r2SCAN meta-GGA gives Fe2ScC2 (Fddd) a logarithmic derivative of the magnetic moment with respect to volume of 11.6 and a hydrostatic bulk modulus of 244 GPa.
r2SCAN+rVV10 gives PtPdTe3 (R-3) an interband imaginary permittivity ε″ at 3 eV of 10 and an interband imaginary permittivity ε″ at 5 eV of 5.6.
r2SCAN meta-GGA gives Sn3YLa4 (I4/mcm) a ρλ along the worst axis of 41.2 ×10⁻¹⁶ Ω m² and a spin polarization P of the electric current of 10 %.
r2SCAN shifted to the HSE06 gap gives SnLaSbO6 (P312) a direct absorption onset at α = 1 μm⁻¹ of 5.44 eV, a computed absorption edge offset above Eg of 0.40 eV, a direct absorption onset at α = 10 μm⁻¹ of 5.97 eV, a direct-transition absorption coefficient α(589 nm) of 0.00 per μm and an ideal solar cell efficiency η (thickness L = 0.5 μm, direct absorption) of 0.0 %.
r2SCAN meta-GGA gives TiAl3 (titanium trialuminide) (I4/mmm) a real part of the relative permittivity at 633 nm of 8.8 and an imaginary part of the relative permittivity at 633 nm of 26.
r2SCAN+rVV10 gives La4AsNSe2 (P2/m) a density of electronic states at εF of 0.37 per eV per atom.
r2SCAN+rVV10 gives Sr6As2PSe (P21/c) a Se 4p electron count per atom (filled states) of 5.4 and a centre of gravity of the occupied Se 4p states with respect to the Fermi energy of -4.10 eV.
r2SCAN+U gives SnPtCoO6 (P42nm) a Co 3d PDOS at EF (states/eV/Co atom) of 0.12, a Pt 5d PDOS at EF (states/eV/Pt atom) of 0.65, a Sn 5s PDOS at EF (states/eV/Sn atom) of 0.005, a Sn 5p PDOS at EF (states/eV/Sn atom) of 0.020 and an O 2p PDOS at EF (states/eV/O atom) of 0.20.
HSE06 hybrid DFT gives Nb2Fe2O7 (C2/m) a largest sphere-integrated Fe moment magnitude of 3.46 μB.
r2SCAN meta-GGA gives In7SrK2 (Cmcm) a Sr 4d PDOS at EF (states/eV/Sr atom) of 0.24, an In 5s PDOS at EF (states/eV/In atom) of 0.030 and an In 5p PDOS at EF (states/eV/In atom) of 0.26.
HSE06 hybrid DFT gives Ti3Mn5Ca7SrO22 (P1) a computed minimum direct energy gap of 1.73 eV.
r2SCAN+U predicts that BaNi3C4O12 (R32) has an average atomic basin volume of barium from Bader analysis of 21.2 Å³, an average atomic basin volume of nickel from Bader analysis of 9.2 Å³, an average atomic basin volume of carbon from Bader analysis of 3.0 Å³ and an average atomic basin volume of oxygen from Bader analysis of 12.8 Å³.
r2SCAN meta-GGA predicts that Ti2GaC MAX phase (P63/mmc) has a single-crystal elastic constant C11 of 328 GPa, a single-crystal elastic constant C12 of 72.1 GPa, a single-crystal elastic constant C13 of 68.1 GPa, a single-crystal elastic constant C33 of 289 GPa and a single-crystal elastic constant C44 of 112 GPa.
r2SCAN meta-GGA gives MoPuB4 (Pbam) a Pu 6d PDOS at EF (states/eV/Pu atom) of 0.11, a Pu 5f PDOS at EF (states/eV/Pu atom) of 1.93, a Mo 4d PDOS at EF (states/eV/Mo atom) of 0.29 and a B 2p PDOS at EF (states/eV/B atom) of 0.049.
r2SCAN meta-GGA gives ZnPd3 (I4/mmm) a principal EFG component Vzz at the Zn site of 0.06 ×10²¹ V/m², a η of the EFG at Zn of 0.00, an abs(CQ) for Zn of 0.163 MHz and a highest nuclear quadrupole resonance frequency of zinc of 0.049 MHz.
r2SCAN+rVV10 gives Bi3Sn3Sr2 (P-62m) an interband imaginary permittivity ε″ at 0.5 eV of 14, an interband imaginary permittivity ε″ at 0.75 eV of 13, an interband imaginary permittivity ε″ at 1 eV of 12, an interband imaginary permittivity ε″ at 1.25 eV of 17, an interband imaginary permittivity ε″ at 1.5 eV of 23 and an interband imaginary permittivity ε″ at 2 eV of 27.
r2SCAN meta-GGA gives GdEr4Al15 (R-3m) (remark: metallic, and in good metals electrons carry most of the heat) a bulk-to-shear modulus ratio of 1.26, a longitudinal wave velocity of 5.58 km s⁻¹, a shear wave velocity of 3.47 km s⁻¹, an average sound velocity of 3.82 km s⁻¹, a Debye characteristic temperature of 427 K and a minimum lattice thermal conductivity κ_min of 0.98 W/mK.
r2SCAN meta-GGA predicts that Sn4Ag4Nd3 (Immm) has an unscreened free-carrier plasma energy ħω_p of 2.89 eV, a lowest bare plasma energy over all polarisations of 2.14 eV, a lowest plasmon excitation energy of 12.48 eV, a solar absorptance at zero transmittance of 50 %, a luminous transmittance T_lum for a 10 nm thin film of 24 % and a hyperbolic bandwidth of 0.00 eV.
r2SCAN meta-GGA gives AuCu2Pd (P4/mmm) an abs(CQ) for Cu of 6.16 MHz and a highest nuclear quadrupole resonance frequency of copper of 3.45 MHz.
r2SCAN meta-GGA predicts that Pt3MnSr2Sb4 (P-4m2) has a computed fundamental gap including spin–orbit effects of 0.00 eV.
HSE06 hybrid DFT predicts that MgCeN2 (Pnma) has a computed bandgap of 1.5 eV.
r2SCAN meta-GGA gives CuNi4La2Sb3 (P-4m2) an ωp of 3.16 eV, a vF,rms of 4.06 ×10⁵ m/s, a product of electrical resistivity ρ and carrier mean free path λ of 21.5 ×10⁻¹⁶ Ω m², a lowest plasma frequency ωp of 1.86 eV, a maximum plasma energy ħω_p of 3.64 eV and a resistivity × MFP along the best axis of 16.4 ×10⁻¹⁶ Ω m².
r2SCAN+rVV10 gives NpHgK2S4 (P2/m) a mh* (∥ b) of 0.43 m0, a mh* (5° from a) of 1.1 m0 and a valence-band hole effective mass at an angle of 5° to the reciprocal axis c* of 8.4 m0.
r2SCAN+U predicts that MnNpO4(OH)2 (P-1) has an energy above the ground-state hull of 100 meV/atom and a theoretical density of 5.97 g/cm^3.